Q: What does DFT-r2SCAN give for a neutral Cu vacancy in Pt2CuAl6 [P-3m1] (36-atom cell) (remark: doubtful)?
A: The near-Fermi-level density of states (DOS, window half-width ≈ 0.4 eV) is 0.317 states/eV per atom.

Task: estimate the DFT-PBE result for neutral antisite Ge on the Si sublattice in MoGeSi [I4mm] (27-atom cell).
Answer: near-Fermi-level density of states (DOS, window half-width ≈ 0.4 eV) 0.197 states/eV per atom

Task: estimate the PBE+D2 result for Si3CGe2 [P3m1].
Answer: near-Fermi-level density of states (DOS, window half-width ≈ 0.4 eV) 0.135 states/eV per atom

Task: estimate the DFT-r2SCAN result for a neutral Ti vacancy in YTiSi [P4/nmm] (24-atom cell).
Answer: near-Fermi-level density of states (DOS, window half-width ≈ 0.4 eV) 0.743 states/eV per atom, spin polarization around the Fermi energy -15.93 % and maximum local spin moment 0.753 μ_B